We ran r²SCAN on a neutral oxygen vacancy (site 2 of 8) in Cd3Ga2GeO8 (space group Cm, no. 8) (cell size N_atoms = 28) and found that its mean outward shift of the defect site's first shell of neighbours is 0.052 Å and its largest shift of a host atom is 0.357 Å.
When a neutral indium vacancy in SrIn2N2 (space group P6_3/mmc, no. 194) (cell size N_atoms = 40) is calculated with r²SCAN, the mean outward shift of the defect site's first shell of neighbours is 0.148 Å and the largest shift of a host atom is 0.231 Å.
We ran r²SCAN on a neutral Te-on-Ag antisite in AgCuSnTe3 (space group P21/m) (24-atom cell) and found that its mean outward shift of the defect site's first shell of neighbours is 0.126 Å.
We ran r2SCAN+rVV10 on a neutral oxygen vacancy (site 4 of 4) in HFeO2 (space group P1, no. 1) (cell size N_atoms = 32) and found that its mean outward shift of the defect site's first shell of neighbours is -1.144 Å and its largest shift of a host atom is 1.163 Å.